Simulation summary

Compound, Space group, Theory, Energy of formation [eV/atom]
RbBa2LuS4, "Cmmm, #65", r2SCAN+rVV10, -2.24
Y2BP7O22, "R3c, #161", r2SCAN meta-GGA, -2.65